Computed values

CCSD(T) with measured sublimation enthalpies and rev-vdW-DF2's formation energy of the solid gives the reaction MoBr4(g) + 3 SiH4(g) → MoSi2(s) + SiBr4(g) + 6 H2(g) a ΔHr at 298 K of -5.12 eV.